DFT results

Within PBEsol (partly with r²SCAN force constants) + T-matrix and Boltzmann transport, Cr incorporated on the Ga sublattice (CrGa) in Ga1 In1 O4 Zn1 [R3m] (ordered model, q = +1, spin moment 2 μB, without phonon-carrier scattering, n_def = 1×10²⁰ cm⁻³) (remark: the same calculation in r2SCAN missed its lab check on dopants that give free carriers; the defect's scattering is probably a little low; leaves out scattering by the defect's spin or reorientation; the real, disordered material conducts heat much less well) is found to have an average phonon-defect scattering rate at 0.5 THz due to force-constant changes only of 0.0049 ns⁻¹.